Simulation summary

crystal; space group; system; measured; theory; remark; result
Sn6SSe5; C2/m, No. 12; -; -; r²SCAN; -; formation energy -0.41 eV atom⁻¹
CdClI; P2_1/m, No. 11; freestanding sheet, 2 layers; -; HISS; -; calculated VBM–CBM gap 4.15 eV
ordered Mg3In0.75Ga0.25; P4/mmm, No. 123; neutral In-on-Mg antisite defect (site 5 of 5), 32-atom cell; -; HISS; -; density of electronic states g(E) within roughly 0.4 eV on either side of the Fermi level 0.337 states/eV per atom
TaAu5 intermetallic; P-62m, No. 189; (10-10) facet, 12.8 Å film; -; EAM (force field); -; surface formation energy 0.97 J m-2
CaCO3 (calcium carbonate); P-1, No. 2; (001) facet, 18.7 Å film; CaCO3 (R-3c): surface energy = 0.23 J/m² (single crystal, solid-vapour); DFT-LDA; doubtful: it includes the strain energy of another functional's geometry; surface formation energy 0.59 J m-2
CdNa2SiSe4; I-4, No. 82; (100) facet, 10.0 Å film; -; PET-MAD-S 1.6 (machine-learned potential); -; surface formation energy 0.29 J m-2
RhPtPd4; -; (001) film, about 13 Å thick (on the ordered crystal's own axes), with Ag for the outermost Pd; -; r²SCAN; -; "density of electronic states g(E) within roughly 0.2 eV on either side of the Fermi level 1.079 states/eV per atom; spin polarisation near the Fermi level -52.85 %; maximum atom-resolved spin moment 1.456 μB"
ordered Sc0.625Al0.375N; P4mm, No. 99; neutral Al-on-Sc antisite defect (site 1 of 4), 32-atom cell, from the pure elements; -; HSE; doubtful: it includes the strain energy of another functional's geometry; formation energy 2.17 eV
CsCdTlCl6 (cesium cadmium thallium chloride); P312, No. 149; neutral Cl vacancy, 27-atom cell; -; HSE; -; "average displacement of first-nearest-neighbor atoms away from the defect site 0.375 Å; greatest distance moved by any host atom 0.600 Å"
Y6RuSb2 (yttrium ruthenium antimonide); P-62m, No. 189; neutral Y vacancy (12-fold site), 27-atom cell; -; vdW-DF; -; density of electronic states g(E) within roughly 0.4 eV on either side of the Fermi level 0.988 states/eV per atom
CeIrIn5; P4/mmm; Sn substituting for In (12-fold site), 1 in 20; -; rMS-RPBEl; -; "density of electronic states g(E) within roughly 0.4 eV on either side of the Fermi level 0.756 states/eV per atom; spin polarisation near the Fermi level 42.39 %; M_tot per cell 4.047 μB; maximum atom-resolved spin moment 0.771 μB"
MgCu2SnSe4 (magnesium copper tin selenide); Pmn2_1, No. 31; Cu-site Zn, 1 in 8; -; r2SCAN+SOC; doubtful: it includes the strain energy of another functional's geometry; energy of substitution -0.15 eV
Ti2ZnGe3 (titanium zinc germanide); Amm2, No. 38; -; -; r2SCAN+D3(BJ); -; atomic volume 15.4 Å^3/atom
ordered BeSe0.5Te0.5; I-42d, No. 122; (110) facet, 7.6 Å film; -; HSE03; -; E_vac − E_VBM 6.07 eV
LaPdGa intermetallic; P-6m2, No. 187; Pd-site Pt, 8.33% Pt; -; HSE; -; density of electronic states g(E) within roughly 0.4 eV on either side of the Fermi level 0.608 states/eV per atom
FeCo4Al3 intermetallic; P4/mmm, No. 123; (110) facet, 8.0 Å film; -; GGA-PBEsol; -; surface formation energy 2.45 J m-2
TaMoN2 (tantalum molybdenum nitride); P2, No. 3; -; -; PBEsol+DMFT; -; "maximum PM-phase persistent d-shell moment 0.122 μB; largest instantaneous d-electron local moment 1.687 μB; quasiparticle mass renormalization 1.092"
Hg2CuBS4; I-4, No. 82; Hg-site Zn (site 1 of 2), 1 in 8; -; HISS+SOC; -; "calculated largest Eg near the Fermi energy 2.055 eV; calculated E_LUMO − E_HOMO 2.055 eV"
Ti3RuPd4 intermetallic; P4/mmm, No. 123; neutral Ti-on-Ru antisite defect, 32-atom cell; -; GGA-PBEsol; -; density of electronic states g(E) within roughly 0.4 eV on either side of the Fermi level 0.712 states/eV per atom
Sr4HgPb2 intermetallic; R-3m, No. 166; -; -; HSE12; -; calculated VBM–CBM gap 0.40 eV
Sc6Ru5Ge; Immm; neutral Sc-on-Ru antisite (site 2 of 3), 24-atom cell, from the pure elements; -; r²SCAN; -; formation energy 1.63 eV
monoclinic lithium hexafluorovanadate(III); -; neutral vanadium-on-Li antisite defect (site 5 of 5), 60-atom cell; -; r²SCAN; -; "average displacement of first-nearest-neighbor atoms away from the defect site 0.007 Å; greatest distance moved by any host atom 0.239 Å"
2H-CuYO2; -; Cu-site In, 1 in 8; -; GGA-PBEsol; -; energy of substitution 0.47 eV
Ni8SnAs2 (nickel tin arsenide); P-1, No. 2; -; -; HSE12s; -; calculated VBM–CBM gap 0.00 eV